Crystal  System  Functional  Remark  Result
monoclinic P21/c Hf0.5Zr0.5O2 co-doped with Y (12.5%) and Mo (6.25%) on the cation sublattice  cell and ions relaxed to zero stress, single Hf13Zr13Y4Mo2O64 SQS cell  DFT-PBEsol  -  ε_r^S (static, mean) 21.1; lowest principal static dielectric constant at constant strain 16.8; intermediate principal static dielectric constant (strain-clamped) 22.1; highest principal static k value at fixed strain 24.3
bare NiAl(110)  ordered monolayer of the phosphonic acid C10H6F17O3P (R-PO(OH)2 → RPO3* + H2, R = 1H,1H,2H,2H-perfluorodecyl), 2.89 molecules per nm², 1 per cell  optB88-vdW on rev-vdW-DF2 geometries  this kind of calculation missed its lab check; such changes were mostly too negative; noisy by about 0.05 eV  work function shift relative to the uncoated surface 0.15 eV